Calculated properties

Calculations on TiMo<sub>3</sub>CN (Imm2) with DFT (PBEsol) yield an energy of formation of -0.5 eV per atom.
Calculations on WPt<sub>2</sub> (I4/mmm) with hybrid DFT (HSE06) (remark: doubtful: it includes the strain energy of another functional's geometry) yield an energy of formation of -0.3 eV per atom.
With MACE-MPA-0 (machine-learned potential), we obtain for Pb<sub>2</sub>Hg<sub>2</sub>STe<sub>3</sub> (R3m) an energy of formation of -0.2 eV per atom.
With N12, we obtain for AuPdIn<sub>2</sub> (Pm) an energy of formation of -0.3 eV per atom.
Calculations on RbRhTe<sub>2</sub> (R-3m) with LAK yield an energy of formation of -0.7 eV per atom.
Calculations on LiCdIrH<sub>6</sub> (F-43m) with BLYP+D3(BJ)+SOC yield an energy of formation of -0.2 eV per atom.
With AM05, we obtain for ScAuTe2 (R3m) (remark: doubtful: it includes the strain energy of another functional's geometry) an energy of formation of -0.7 eV per atom.
With MACE-MPA-0 (machine-learned potential), we obtain for Cd<sub>3</sub>SnSe<sub>4</sub> (I-42m) an energy of formation of -0.5 eV per atom.
With hybrid DFT (HSE06), we obtain for In<sub>2</sub>Al<sub>2</sub>NSb<sub>3</sub> (P3m1) an energy of formation of 0.1 eV per atom.
Calculations on MgY<sub>4</sub>Ga<sub>3</sub> (P4/mmm) with DFT (LDA) yield an energy of formation of -0.5 eV per atom.
With r2SCAN+rVV10+SOC, we obtain for CdHg<sub>2</sub>ZnTe<sub>4</sub> (Pmm2) an energy of formation of -0.3 eV per atom.
With MACE-MPA-0 (machine-learned potential), we obtain for NaScTi2O6 (R3) an energy of formation of -3.1 eV per atom.
With DFT (r2SCAN), we obtain for SrPt3Ga4 (P4/mmm) an energy of formation of -0.8 eV per atom.
With AM05, we obtain for La<sub>3</sub>Al (Pm-3m) an energy of formation of -0.2 eV per atom.
With revTPSS, we obtain for Ca<sub>2</sub>AuO<sub>2</sub>I (R-3m) (remark: doubtful: it includes the strain energy of another functional's geometry) an energy of formation of -1.9 eV per atom.
With hybrid DFT (HSE06), we obtain for AgLi4NBr2 (R-3m) an energy of formation of -0.7 eV per atom.
Calculations on LuNbN<sub>2</sub> (P6<sub>3</sub>/mmc) with TPSS (remark: doubtful: it includes the strain energy of another functional's geometry) yield an energy of formation of -1.7 eV per atom.
With PET-OMat-S (machine-learned potential), we obtain for V<sub>3</sub>Mo<sub>3</sub>Al<sub>2</sub>C<sub>4</sub> (P-3m1) an energy of formation of -0.3 eV per atom.
With DFT (PBEsol), we obtain for FrRb<sub>3</sub>TeSe (I2<sub>1</sub>2<sub>1</sub>2<sub>1</sub>) an energy of formation of -1.0 eV per atom.
With hybrid DFT (HSE06), we obtain for Al<sub>2</sub>B<sub>2</sub>PAs<sub>3</sub> (Cm) an energy of formation of -0.2 eV per atom.
With DFT (PBEsol), we obtain for SrOsRuO<sub>6</sub> (P312) an energy of formation of -1.6 eV per atom.
With hybrid DFT (HSE06), we obtain for Ti2MnB2 (Cmmm) an energy of formation of -0.5 eV per atom.
With r2SCAN+D3(BJ), we obtain for Zn<sub>2</sub>SSe (I-42d) an energy of formation of -0.9 eV per atom.
Calculations on In2SnGeTe4 (P2/m) with hybrid DFT (HSE06) yield an energy of formation of -0.2 eV per atom.